- transition state of the gas-phase protolysis Al(CH3CH(CH3)O)(CH3)2 + PH3 → Al(CH3CH(CH3)O)(CH3)(PH2) + CH4, singlet path: ωB97X-D3(BJ) breaking Al–C bond length 2.08 Å, Mayer bond order for the Al-C bond being cleaved 0.70, breaking H–P bond length 1.77 Å, Mayer bond order for the H-P bond being cleaved 0.45, Al-P distance (forming bond) 2.50 Å, BO_Mayer(Al–P) of the forming bond 0.54
- protolytic cleavage of a ligand from Al(CH$_3$)$_2$Cl by HN(CH$_3$)$_2$ yielding Al(N(CH$_3$)$_2$)(CH$_3$)Cl and CH$_4$ in the gas phase: ωB97X-D3(BJ) Al–C bond distance (reacting bond, first reactant) 1.94 Å, first-reactant Mayer bond order for the Al–C bond that undergoes reaction 1.10, q$_{Hirshfeld}$(Al) in the first reactant 0.58 e, length of the reacting H–N bond in the second reactant 1.01 Å, MBO of the reacting H–N bond in reactant 2 0.98
- the transition state of the gas-phase protolysis Al(CH3)2Cl + H2O2 → Al(CH3)(OOH)Cl + CH4, singlet path: ωB97X-D3(BJ) breaking Al–C bond length 2.10 Å, Mayer bond order for the Al-C bond being cleaved 0.71, breaking H–O bond length 1.19 Å, Mayer bond order for the H-O bond being cleaved 0.49, Al-O distance (forming bond) 1.93 Å, BO_Mayer(Al–O) of the forming bond 0.58
- intermediate of the gas-phase ligand exchange Ru(dmpd)2 + AlCl3 → Ru(dmpd)Cl + Al(dmpd)Cl2, singlet, with both the old and the new bonds; dmpd: 2,4-dimethylpentadienyl: ωB97X-D3(BJ) r(Al–C) for the bond made in the reaction 1.99 Å, MBO(Al–C) for the bond formed during the reaction 0.93
- transition state of the gas-phase ligand exchange Ti(CH3)2Cp2 + AlH3 → TiH(CH3)2Cp + AlH2Cp, singlet path, step 2 of 2: ωB97X-D3(BJ) r(Al–C) for the bond made in the reaction 2.11 Å, MBO(Al–C) for the bond formed during the reaction 0.86
- pre-reaction complex of the gas-phase protolysis Al(CH$_3$O)(CH$_3$)$_2$ + CH$_3$OH → Al(CH$_3$O)$_2$(CH$_3$) + CH$_4$, singlet: ωB97X-D3(BJ) Al–C separation for the bond that undergoes scission in the reaction 1.96 Å, Al–C Mayer BO (bond cleaved in the reaction) 1.05, H–O separation for the bond that undergoes scission in the reaction 0.98 Å, H–O Mayer BO (bond cleaved in the reaction) 0.90, r(Al–O) for the bond made in the reaction 1.99 Å, MBO(Al–O) for the bond formed during the reaction 0.46
- reactant complex (RC) for the ligand-exchange reaction Ti(CH$_3$)Cl$_3$ + Al(C$_2$H$_5$)$_3$ → Ti(C$_2$H$_5$)Cl$_3$ + Al(C$_2$H$_5$)$_2$(CH$_3$) in the gas phase, singlet: ωB97X-D3(BJ) r(Al–C) for the bond made in the reaction 3.93 Å, MBO(Al–C) for the bond formed during the reaction 0.00
- product adduct in the gas-phase ligand-exchange reaction of SnH$_3$(CH$_3$) with AlH$_3$ to give SnH$_4$ and AlH$_2$(CH$_3$), singlet: ωB97X-D3(BJ) r(Al–C) for the bond made in the reaction 1.96 Å, MBO(Al–C) for the bond formed during the reaction 1.07
- transition state of the gas-phase ligand exchange Ni(CH2CHCH2)Cp + Al(C2H5)3 → Ni(C2H5)Cp + Al(CH2CHCH2)(C2H5)2, singlet path, step 2 of 2: ωB97X-D3(BJ) (remark: spin-contaminated) r(Al–C) for the bond made in the reaction 2.01 Å, MBO(Al–C) for the bond formed during the reaction 1.07
- reactant complex (RC) for the ligand-exchange reaction TaH$_2$(CH$_3$)Cl$_2$ + AlH$_3$ → TaH$_3$Cl$_2$ + AlH$_2$(CH$_3$) in the gas phase, singlet: ωB97X-D3(BJ) r(Al–C) for the bond made in the reaction 3.20 Å, MBO(Al–C) for the bond formed during the reaction 0.02
- transition state of the gas-phase ligand exchange PtH(CH3)2Cp + AlH3 → PtH2(CH3)Cp + AlH2(CH3), singlet path, step 2 of 2: ωB97X-D3(BJ) r(Al–C) for the bond made in the reaction 2.00 Å, MBO(Al–C) for the bond formed during the reaction 0.91
- the reactant complex of the gas-phase insertion Al(CH3CH(CH3)O)(CH3)2 + GeH2 → Al(CH3CH(CH3)O)(GeH2CH3)(CH3), singlet: ωB97X-D3(BJ) Al–C separation for the bond that undergoes scission in the reaction 1.95 Å, Al–C Mayer BO (bond cleaved in the reaction) 1.11, r(Al–Ge) for the bond made in the reaction 2.78 Å, MBO(Al–Ge) for the bond formed during the reaction 0.25, r(Ge–C) for the bond made in the reaction 4.00 Å, MBO(Ge–C) for the bond formed during the reaction 0.00
- homogeneous gas-phase protolytic reaction between Al(C$_2$H$_5$)$_2$(CH$_3$O) and CH$_3$OH producing Al(C$_2$H$_5$)(CH$_3$O)$_2$ and C$_2$H$_6$: ωB97X-D3(BJ) Al–C bond distance (reacting bond, first reactant) 1.96 Å, first-reactant Mayer bond order for the Al–C bond that undergoes reaction 1.03, q$_{Hirshfeld}$(Al) in the first reactant 0.60 e, length of the reacting H–O bond in the second reactant 0.96 Å, MBO of the reacting H–O bond in reactant 2 0.98
- homogeneous gas reaction in which AlH(CH$_3$)$_2$ and BBr$_3$ swap ligands to yield AlH(CH$_3$)Br and BBr$_2$CH$_3$: ωB97X-D3(BJ) Al–C bond distance (reacting bond, first reactant) 1.95 Å, first-reactant Mayer bond order for the Al–C bond that undergoes reaction 1.06, q$_{Hirshfeld}$(Al) in the first reactant 0.55 e, length of the reacting B–Br bond in the second reactant 1.89 Å, MBO of the reacting B–Br bond in reactant 2 1.38, q$_{Hirshfeld}$(B) in reactant 2 0.09 e